DFT results

[r2SCAN meta-GGA] CoPt2 (space group P-3m1): real part ε1 of the complex permittivity for 633 nm light = -12, optical dielectric constant (imaginary part, 633 nm) = 25
[r2SCAN meta-GGA] AgGdInY (space group F-43m): real part ε1 of the complex permittivity for 633 nm light = 1.5, optical dielectric constant (imaginary part, 633 nm) = 15